DFT results

crystal  system  theory  remark  result
a free-standing (110) film of 6 cation layers cut from rutile (P42/mnm) SnO2  2×1 cell, bare, doped with 2 In for Sn and 1 O vacancy per 43 Å² cell, dopants in the outermost cation layer  r2SCAN on r2SCAN+rVV10 geometries  not checked against measurements  solution energy (taking up bixbyite In2O3 and giving off rutile SnO2) 0.020 eV per In; change in vacuum-level discontinuity on dopant incorporation (surface near the dopants minus remote surface) -0.84 eV
freestanding (0001)-oriented film of wurtzite ZnO (P63mc, 7 cation layers thick)  2×2 cell, with 2 × (OH⁻ added on the positive face and H⁺ added on the negative face), doped with 1 In for Zn and 1 N for O per 36 Å² cell, dopants in the middle layers  one-shot HSE06 on r2SCAN+rVV10 orbitals and geometries  not checked against measurements  solution energy (taking up bixbyite In2O3 and NH3 and giving off wurtzite ZnO and H2O) 2.165 eV per In
unsupported (100) nanosheet comprising 6 cationic layers of orthorhombic Pca21-ZrO2  c-polar, 1×2 surface cell (51 Å²), clean faces, 2 In_Zr + 1 V_O, in the middle of the film  PBEsol on r2SCAN+rVV10 geometries  not checked against measurements; the doped film is only metastable; includes a rearrangement of a face  incorporation energy per In dopant from C-type In2O3, with monoclinic ZrO2 as by-product 0.782 eV per In; magnitude of the doping-induced change in the vacuum-level step 0.22 eV